Calculated properties

Within r2SCAN meta-GGA, Al9 Ca3 Zn2 in Immm, no. 71 is found to have an unscreened Drude plasma frequency ħω_p of 4.32 eV, a smallest principal Drude plasma energy ħω_p of 3.96 eV, a lowest plasmon frequency of 13.50 eV, a plasmonic FOM (−Re ε/Im ε) at 633 nm of 0.09, a solar absorptance α_s (opaque) of 34 % and a VLT (10 nm film) of 14 %.